Computed values

With MACE-MPA-0 (machine-learned potential), we obtain for ordered In₀.₆Ga₀.₄Te [C2/m] an elastic constant C44 of 21.43 GPa, a Poisson's ratio (Hill average) of 0.299, a longitudinal speed of sound in a polycrystal of 3.134 km/s, a transverse speed of sound in a polycrystal of 1.678 km/s and an elastic Debye temperature of 181.7 K. Calculations on ordered Hf₀.₂₅Zr₀.₇₅N [P4/mmm] with PET-OMAD-S (machine-learned potential) yield an elastic constant C44 of 99.79 GPa, a Poisson's ratio (Hill average) of 0.266, a longitudinal speed of sound in a polycrystal of 6.953 km/s, a transverse speed of sound in a polycrystal of 3.929 km/s and an elastic Debye temperature of 573.5 K. With MACE-MPA-0 (machine-learned potential), we obtain for TiRu₄Ge₃ [I4/mmm] an elastic constant C44 of 93.45 GPa, a Poisson's ratio (Hill average) of 0.323, a longitudinal speed of sound in a polycrystal of 6.396 km/s, a transverse speed of sound in a polycrystal of 3.268 km/s and an elastic Debye temperature of 452.8 K. Calculations on LaAuN [P4/nmm] with PET-OMat-S (machine-learned potential) yield an elastic constant C44 of 37.49 GPa, a Poisson's ratio (Hill average) of 0.312, a longitudinal speed of sound in a polycrystal of 3.964 km/s, a transverse speed of sound in a polycrystal of 2.070 km/s and an elastic Debye temperature of 260.2 K. Calculations on MgYPd₅As₂ [P4/mmm] with MACE-MPA-0 (machine-learned potential) yield an elastic constant C44 of 14.53 GPa, a highest zone-centre vibration of the computed cell of 214.6 cm⁻¹, a Poisson's ratio (Hill average) of 0.399, a longitudinal speed of sound in a polycrystal of 3.952 km/s, a transverse speed of sound in a polycrystal of 1.618 km/s and an elastic Debye temperature of 211.2 K. With MACE-MPA-0 (machine-learned potential), we obtain for V3Mo2Ru [P4/mmm] an elastic constant C44 of 67.44 GPa, a Poisson's ratio (Hill average) of 0.351, a longitudinal speed of sound in a polycrystal of 6.774 km/s, a transverse speed of sound in a polycrystal of 3.241 km/s and an elastic Debye temperature of 447.5 K. Calculations on TiPdNiGa [F4̄3m] with PBEsol yield an elastic constant C44 of 73.83 GPa and a Poisson's ratio (Hill average) of 0.419. Calculations on Ga₃AlPSb₃ [P3m1] with SevenNet-l3i5 (machine-learned potential) yield an elastic constant C44 of 19.26 GPa, a Poisson's ratio (Hill average) of 0.296, a Vickers hardness (empirical estimate) of 3.295 GPa, a longitudinal speed of sound in a polycrystal of 3.922 km/s, a transverse speed of sound in a polycrystal of 2.110 km/s and an elastic Debye temperature of 234.4 K. Calculations on SrPt₃Ga₂ [P6/mmm] with HSE06 yield an elastic constant C44 of 62.53 GPa, a Poisson's ratio (Hill average) of 0.284, a longitudinal speed of sound in a polycrystal of 4.350 km/s, a transverse speed of sound in a polycrystal of 2.387 km/s and an elastic Debye temperature of 300.1 K. Calculations on Sr₃Ni [P6₃22] with HSE06 yield an elastic constant C44 of 11.01 GPa, a Poisson's ratio (Hill average) of 0.234, a longitudinal speed of sound in a polycrystal of 3.217 km/s, a transverse speed of sound in a polycrystal of 1.896 km/s and an elastic Debye temperature of 180.7 K. With SevenNet-l3i5 (machine-learned potential), we obtain for Mn₂Fe₂Co [R3m] an elastic constant C44 of 86.50 GPa, a Poisson's ratio (Hill average) of 0.348, a longitudinal speed of sound in a polycrystal of 7.137 km/s, a transverse speed of sound in a polycrystal of 3.445 km/s and an elastic Debye temperature of 521.6 K. With SevenNet-l3i5 (machine-learned potential), we obtain for Mn₂FeNi [I4̄m2] (remark: doubtful: it relaxed to a cell whose proportions differ from the given one's by over 8%) an elastic constant C44 of 126.8 GPa, a Poisson's ratio (Hill average) of 0.345, a longitudinal speed of sound in a polycrystal of 5.604 km/s, a transverse speed of sound in a polycrystal of 2.724 km/s and an elastic Debye temperature of 406.9 K. Calculations on CdZn2STe2 [I-4m2] with Stillinger-Weber (force field) yield an elastic constant C44 of 31.22 GPa, a Poisson's ratio (Hill average) of 0.327, a longitudinal speed of sound in a polycrystal of 4.191 km/s, a transverse speed of sound in a polycrystal of 2.124 km/s and an elastic Debye temperature of 236.4 K. Calculations on Mo₂Mn₃Co [R3̄m] with PET-OMat-S (machine-learned potential) yield an elastic constant C44 of 104.6 GPa, a Poisson's ratio (Hill average) of 0.310, a longitudinal speed of sound in a polycrystal of 6.437 km/s, a transverse speed of sound in a polycrystal of 3.380 km/s and an elastic Debye temperature of 488.5 K. Calculations on CaScCu₂Ge₂ [P3̄m1] with SevenNet-0 (machine-learned potential) yield an elastic constant C44 of 23.67 GPa and a Poisson's ratio (Hill average) of 0.329. Calculations on Pb₂SnS₂Te [P3̄m1] with PET-OMat-S (machine-learned potential) yield an elastic constant C44 of 37.29 GPa, a Poisson's ratio (Hill average) of 0.286, a longitudinal speed of sound in a polycrystal of 3.352 km/s, a transverse speed of sound in a polycrystal of 1.835 km/s and an elastic Debye temperature of 198.6 K.